Calculated properties

1. ZnS (zinc monosulfide) in No. 186, negative charge carriers (e⁻): HSE06 + SOC S (900 K, doping 1e+18 cm⁻³) -431 μV K⁻¹, S (900 K, doping 1e+19 cm⁻³) -239 μV K⁻¹, S (900 K, doping 1e+20 cm⁻³) -85 μV K⁻¹
2. C14 HfAl2 in No. 194, p-type carriers: HSE06 + SOC S (900 K, doping 1e+18 cm⁻³) -2 μV K⁻¹, S (900 K, doping 1e+19 cm⁻³) -2 μV K⁻¹, S (900 K, doping 1e+20 cm⁻³) 1 μV K⁻¹
3. Bi2TeI in No. 166, negative charge carriers (e⁻): HSE06 + SOC S (900 K, doping 1e+19 cm⁻³) 8 μV K⁻¹, S (900 K, doping 1e+20 cm⁻³) -7 μV K⁻¹
4. SrAl2Sb2 in R-3m, holes: HSE06 + SOC S (900 K, doping 1e+18 cm⁻³) -12 μV K⁻¹